Calculated properties

When an O atom (bonded to 2 Ga and 1 Zn at 1.81 to 1.96 Å) (the higher in coupling of 2 such) in amorphous InGaZnO4 of low density (4.75 g/cm³) (defect-free, quenched sample 5) is calculated with HSE06 on r2SCAN geometries (remark: such values missed their lab check; a learned potential made the glass), the quadrupole coupling C_Q of ¹⁷O is 5.24 MHz.